First-principles data

Compound  Space group  System  Theory  Remark  Result  expt.
Mo1 Se3 Te1 W1  P3m1, no. 156  neutral Se monovacancy (site 2 of 3), 24-atom cell  PBE+D3(BJ)  -  average outward movement of the atoms coordinating the defect site -0.077 angstrom; largest host-atom relaxation distance 0.095 angstrom  -
CoNiSi4  Pmmn  -  DFT (LDA)  -  mean density of states in a window of roughly ±0.4 eV centred on EF 0.192 states/eV per atom  -
O6 Re1 W1  Fm3̄m, no. 225  Nb-for-W substitution, 1 in 4  PET-MAD-S 1.6 (machine-learned potential)  -  substitutional energy -1.1 eV  -
Ru3RhAl4  Im-3m  -  PET-MAD-S 1.6 (machine-learned potential)  -  B0 200 GPa  -
Ge2 O6 Sn1  C2, no. 5  -  SevenNet-l3i5+D3(BJ) (machine-learned potential)  -  transverse elastic wave velocity in the polycrystal 1.825 km/s; ΘD (elastic) 247.8 K  -
Mg4 O5 Zn1  C2/m, no. 12  Ag-for-Mg substitution (site 1 of 2), 1 in 12  DFT-r2SCAN  -  net spin magnetization integrated over the cell 1 μ_B; max. atomic spin moment ms 0.421 μ_B  -
bcc Nb  -  (110) surface, 18.7 Å film  DFT-PBE  -  mean density of states in a window of roughly ±0.2 eV centred on EF 1.423 states/eV per atom  -
Al1 Co1  C2/m, no. 12  (001) surface, 11.6 Å film  PET-OMat-S (machine-learned potential)  -  surface energy γ 1.9 J m-2  -
cubic CaTiO₃  -  -  PET-OMat-S+D3(BJ) (machine-learned potential)  -  modulus of rigidity (Hill average) 106.0 GPa; VRH Young's modulus 266.4 GPa; single-crystal elastic constant C11 349.3 GPa; single-crystal elastic constant C12 98.74 GPa; single-crystal elastic constant C44 94.83 GPa  CaTiO3 (perovskite, Pnma): shear modulus 104 GPa
Ge2 S5 Sc2  -  As-for-S substitution (next to 6 Ge) in a sheet, 20% As  WC  -  calculated largest energy gap near the Fermi level 0.254 eV; calculated E_gap (HOMO-LUMO) 0.000 eV  -
Cd5 S2 Se2 Te1  I4̄m2, no. 119  (100) surface, 6.5 Å film  DFT-PBE  -  ionisation energy 5.3 eV  -
2H-SiGe  -  -  GFN1-xTB (tight binding)  -  modulus of rigidity (Hill average) 38.18 GPa; VRH Young's modulus 98.08 GPa; single-crystal elastic constant C11 133.5 GPa; single-crystal elastic constant C12 52.33 GPa; single-crystal elastic constant C13 39.84 GPa; single-crystal elastic constant C33 151.7 GPa  -
LiAuF6  R-3  (10-10) surface, 5.8 Å film  DFT-PBEsol  -  surface energy γ 0.5 J m-2  -
BPC2  P2221  (110) surface, 5.7 Å film  HSE06@PBE  -  calculated direct band gap 0.545 eV  -
C40 CrSi₂  -  (0001) surface, 8.4 Å film  DFT-r2SCAN  -  electron work function 4.2 eV  CrSi2 (C40, P6222): work function 3.9 eV
chalcopyrite MgSiN₂  I4̄2d, no. 122  (110) surface, 6.5 Å film  TPSS  doubtful: it includes the strain energy of another functional's geometry  surface energy γ 2.1 J m-2  -